[r2SCAN] (100) Ti2CuO5 surface (space group C2/c), O-terminated, with Ti beneath, from the bulk band edges: ionization potential (IP) = 6.13 eV
[r2SCAN] (001) VCu3Ba2S6 surface (space group C2/c), Cu-terminated, with S beneath, from the bulk band edges: ionization potential (IP) = 4.46 eV
[HSE06] (110) MnZnSi2O6 surface (space group C2/c), O-terminated, with Mn beneath, from the bulk band edges: ionization potential (IP) = 7.09 eV
[HSE06] (101) InSr3P3 surface (space group Pnma), terminated by Sr (out of SrP), with P (out of SrP) and Sr beneath, from the bulk band edges: ionization potential (IP) = 2.95 eV
[HSE06] C9H11Cu2N15 (space group P-1), (011) surface, ending in N (out of HN) over H, H, HN, H (out of HN) and C2H, from the bulk band edges: ionization potential (IP) = 6.32 eV
[r2SCAN] (100) Y2OS2 surface (space group P21/c), S-terminated, with Y beneath, from the bulk band edges: ionization potential (IP) = 5.29 eV
[HSE06] InAlCl4 (space group Pnma), (210) surface, ending in Cl over Cl and Cl, from the bulk band edges: ionization potential (IP) = 7.41 eV
[HSE06] ZnRhF5 (space group C2/c), (001) surface, ending in half a plane of Rh over F, from the bulk band edges: ionization potential (IP) = 9.01 eV
[r2SCAN+U+rVV10] (001) CrOF surface (space group Pmmn), F-terminated, with Cr beneath, from the bulk band edges: ionization potential (IP) = 7.41 eV
[r2SCAN] RbSb2(PO4)(SO4)2 (space group P-1), (011) surface, ending in Rb over O, from the bulk band edges: ionization potential (IP) = 6.02 eV
[HSE06] (100) GaCuSiSe4 surface (space group I-4), terminated by half a layer of Se, with CuGaSi beneath, from the bulk band edges: ionization potential (IP) = 6.63 eV
[HSE06] (010) MgCa4S5 surface (space group Immm), MgCa4S5-terminated, with MgCa4S5 beneath, from the bulk band edges: ionization potential (IP) = 5.39 eV
[HSE06] (100) C4H8CuN4O8 surface (space group C2/c), H-terminated, with CN beneath, from the bulk band edges: ionization potential (IP) = 7.15 eV
[HSE06] (010) β-strontium orthosilicate surface, terminated by half a layer of Sr2O2, with Sr beneath, from the bulk band edges: ionization potential (IP) = 5.24 eV
[r2SCAN] Ca2ZrS4 (space group Pbam), (111) surface, ending in 2 S over Ca, from the bulk band edges: ionization potential (IP) = 5.49 eV
[HSE06] (11-1) YLuO3 surface (space group C2), O-terminated, with YO, O and 2 Y beneath, from the bulk band edges: ionization potential (IP) = 5.89 eV
[HSE06] ZrPN3 (space group C2/c), (110) surface, ending in N over Zr, from the bulk band edges: ionization potential (IP) = 6.45 eV
[HSE06] (120) K2In2B2P4O18H2 surface (space group P-1), O-terminated, with O and O beneath, from the bulk band edges: ionization potential (IP) = 9.24 eV
[HSE06] pavonite (Bi3AgS5), (001)-oriented surface, terminated by half a layer of Ag, with S beneath, from the bulk band edges: ionization potential (IP) = 5.23 eV
[HSE06] (10-11) Ba3TeS2 surface (space group P-3m1), terminated by half a layer of Te, with Ba beneath, from the bulk band edges: ionization potential (IP) = 4.81 eV
[r2SCAN] (0001) Ba3BO3As surface (space group P63/mmc), terminated by half a layer of As, with Ba beneath, from the bulk band edges: ionization potential (IP) = 4.56 eV
[HSE06] (01-12) CoSnB2O6 surface (space group R-3), terminated by half a layer of O, with half a layer of B2O2, half a layer of O and CoSn beneath, from the bulk band edges: ionization potential (IP) = 8.31 eV
[HSE06] (10-11) trigonal magnesium antimonide surface, Mg-terminated, with Sb beneath, from the bulk band edges: ionization potential (IP) = 3.81 eV; vs experiment: Mg3Sb2 (P-3m1): ionisation energy 3.8 eV (photoemission threshold)
[HSE06] Gd3GaO6 (space group Cmc21), (110) surface, ending in O over Gd, O and Ga, from the bulk band edges: ionization potential (IP) = 6.12 eV